DFT results

Crystal  Space group  Functional  Electron effective mass [electron masses]
ordered Sc$_{0.5}$In$_{0.5}$N  No. 10  r2SCAN meta-GGA  0.52
Zn$_{3}$CdSe$_{2}$STe  No. 25  r2SCAN meta-GGA  0.13